dissociation of gaseous CF2BrCF2Br into two CF2Br fragments, parent molecule: 1,2-dibromotetrafluoroethane / B2GP-PLYP-D3(BJ)//ωB97X-D3(BJ) (remark: not checked against measurements) / ΔE_diss(0 K) 3.63 eV